Calculated properties

[HSE06 hybrid DFT] ZnSb₂O₃Cl₂ (space group Pnma): theoretical smallest valence-to-conduction band separation at the same k-point = 5.02 eV, bandgap calculated with spin–orbit coupling (SOC) = 4.95 eV, theoretical min. direct gap (incl. SOC) = 4.98 eV